First-principles data

## Si(111), with one Cl on each top Si atom, etch step (*Si)2SiCl2 + H(g) → (*Si)SiHCl2 + *Si• (H• breaking the Si-Si back bond; once the site has reacted with 1 Cl2), 1.15 nm² cell
r2SCAN+rVV10 results
remark: an adsorbed atom starts beneath the surface; includes the strain of a crowded layer
Si-H separation at the saddle point (bond formed in the reaction): 2.69 Å
Si-Si distance at the transition state, a bond that the reaction breaks: 2.43 Å
lower bound for the TS imaginary mode (magnitude): 273 cm^-1

## otherwise H-covered AlN(0001)-(2×2) N-adatom surface, reaction SiH3* + H* → SiH4(g) (recombinative desorption) at an adatom and the nearest rest atom (N-SiH3 and Al-H), 1.00 nm² cell
r2SCAN+rVV10 results
d(Si–H) at the TS (bond formed): 1.54 Å
TS bond length of the N–Si bond that is cleaved: 2.68 Å
TS bond length of the Al–H bond that is cleaved: 2.04 Å
lower bound on the imaginary mode frequency at the first-order saddle point: 97 cm^-1